Computed values

When InHF2 (P4/mmm, tetragonal) (biaxially strained by +1.5% in the (001) plane) is calculated with PET-OMAD-S (machine-learned potential), the E_strain is 5.559 meV/atom and the avg. in-plane stress (+ = tension) is 3.497 GPa.

We ran GFN1-xTB (tight binding) on InAl2P2As (P3m1, trigonal) (+2.25% [1-100]/[11-20] shear strain) and found that its E_strain is 1.007 meV/atom and its shearing stress is 0.648 GPa.

When Fe3Pt2Ni3 (Pmmm, orthorhombic) (+1.5% [100]/[010] shear strain) is calculated with EAM (force field), the E_strain is 0.711 meV/atom and the shearing stress is 1.304 GPa.

We ran HSE06 on SiGeC2 (P-6m2, hexagonal) (biaxially strained by -2.25% in the (10-10) plane) (remark: doubtful: it includes the strain energy of another functional's geometry) and found that its E_strain is 10.73 meV/atom.

We ran LDA on SnSiO4 (Cmmm) (+0.8% biaxial strain in the (100) plane) and found that its E_strain is 2.116 meV/atom and its avg. in-plane stress (+ = tension) is 4.318 GPa.

We ran PET-OMAD-S (machine-learned potential) on ZnSiN2 (P3m1) (+1.6% uniaxial strain along [1-100], other dimensions held) and found that its E_strain is 2.562 meV/atom and its σ (uniaxial, tension positive) is 4.970 GPa.

When GeSi2 (C2/c, monoclinic) (biaxially strained by -3.6% in the (001) plane) is calculated with Tersoff (force field), the E_strain is 36.20 meV/atom and the avg. in-plane stress (+ = tension) is -8.021 GPa.

We ran MACE-MPA-0 (machine-learned potential) on ZrWGa6 (C2/m, monoclinic) (biaxially strained by -1% in the (010) plane) and found that its E_strain is 1.606 meV/atom and its avg. in-plane stress (+ = tension) is -1.625 GPa.

When In3BAs4 (Pm, monoclinic) (+1.5% [010] uniaxial strain) is calculated with LDA, the E_strain is 1.281 meV/atom and the σ (uniaxial, tension positive) is 1.151 GPa.

When rutile titanium dioxide (biaxially strained by -0.75% in the (001) plane) is calculated with Buckingham (force field), the E_strain is 1.642 meV/atom and the avg. in-plane stress (+ = tension) is -3.500 GPa.

We ran PET-OMAD-S (machine-learned potential) on a two-dimensional structure of MoReS4 (in-plane strain: +0.8%, biaxial) and found that its E_strain is 1.379 meV/atom and its average in-plane stress σ_2D (+ tensile, − compressive) is 0.978 N/m.

When Ba3Ti2SnO9 (Cmmm, orthorhombic) (under biaxial strain of +1.5% in the (010) plane, other dimensions fixed) is calculated with rigid-ion Morse (force field), the E_strain is 6.880 meV/atom and the avg. in-plane stress (+ = tension) is 5.364 GPa.

We ran PBEsol on Ba4BiSb (I4mm, tetragonal) (biaxially strained by -1% in the (001) plane) and found that its E_strain is 1.328 meV/atom and its avg. in-plane stress (+ = tension) is -0.443 GPa.

When a two-dimensional structure of indium(I) iodide (InI) (in-plane strain: -0.8%, biaxial) is calculated with PET-OMAD-S (machine-learned potential), the E_strain is 0.707 meV/atom and the average in-plane stress σ_2D (+ tensile, − compressive) is -0.254 N/m.

We ran SevenNet-l3i5 (machine-learned potential) on barium titanate (BaTiO3) (Amm2, orthorhombic) (biaxially strained by +1% in the (001) plane) and found that its E_strain is 2.400 meV/atom and its avg. in-plane stress (+ = tension) is 2.784 GPa.

We ran MACE-MPA-0 (machine-learned potential) on Zr4Cr3N7 (C2/m, monoclinic) (-3% [100] uniaxial strain) and found that its E_strain is 10.11 meV/atom and its σ (uniaxial, tension positive) is -10.23 GPa.

We ran Stillinger-Weber (force field) on Cd4S3Te (Amm2, orthorhombic) (biaxially strained by +2% in the (010) plane) and found that its E_strain is 7.475 meV/atom and its avg. in-plane stress (+ = tension) is 2.174 GPa.

We ran PET-OMat-S (machine-learned potential) on Ru2GeSi (P21, monoclinic) (biaxially strained by +1% in the (001) plane) and found that its E_strain is 1.804 meV/atom and its avg. in-plane stress (+ = tension) is 2.057 GPa.

We ran MACE-MPA-0 (machine-learned potential) on NaLiNb2O6 (R3, rhombohedral) (-1.6% [0001] uniaxial strain) and found that its E_strain is 1.433 meV/atom and its σ (uniaxial, tension positive) is -2.401 GPa.

When Mg3ZnSn2O8 (R-3m, rhombohedral) (+1.6% [0001] uniaxial strain) is calculated with rigid-ion Morse (force field), the E_strain is 2.134 meV/atom and the σ (uniaxial, tension positive) is 3.733 GPa.

We ran PBE on tetragonal zinc fluoride (biaxially strained by +0.8% in the (001) plane) and found that its E_strain is 0.346 meV/atom and its avg. in-plane stress (+ = tension) is 0.939 GPa.

When CuPt-ordered GaAlAs2 (+3.6% axial strain along [0001] at fixed cross-section) is calculated with GFN1-xTB (tight binding), the E_strain is 9.605 meV/atom and the σ (uniaxial, tension positive) is 3.598 GPa.

When trigonal tellurium (P3121, trigonal) (under biaxial strain of +2% in the (0001) plane, other dimensions fixed) is calculated with PBE+D3+SOC, the E_strain is 5.077 meV/atom and the avg. in-plane stress (+ = tension) is 1.083 GPa.

When YScAl2O6 (P-3m1, trigonal) (biaxially strained by -1.2% in the (10-10) plane) is calculated with r2SCAN, the E_strain is 3.342 meV/atom and the avg. in-plane stress (+ = tension) is -3.926 GPa.